Calculated properties

r2SCAN meta-GGA gives AlGa2I5 (space group P2_1/c) a magnetic moment per atom of 0.00 μ_B/atom.
r2SCAN meta-GGA predicts that Ga5BeTe6 (space group Cm) has a magnetic moment per atom of 0.00 μ_B/atom.
r2SCAN meta-GGA predicts that Tl2Pd6H (space group Fm-3m) has a magnetic moment per atom of 0.00 μ_B/atom.
r2SCAN meta-GGA gives BaCCl (space group C2/m) a magnetic moment per atom of 0.00 μ_B/atom.
r2SCAN+rVV10 predicts that Be2CaN2 (space group I4/mcm) has a magnetic moment per atom of 0.00 μ_B/atom.
r2SCAN meta-GGA gives Ni3Dy2B6 (space group Cmmm) (remark: 4f moments left out; the magnetic order is undecided) a magnetic moment per atom of 0.05 μ_B/atom.
r2SCAN+rVV10 predicts that K3Sb (space group P63/mmc) has a magnetic moment per atom of 0.00 μ_B/atom.
r2SCAN+rVV10 predicts that hexagonal bromide of Millon's base has a magnetic moment per atom of 0.00 μ_B/atom.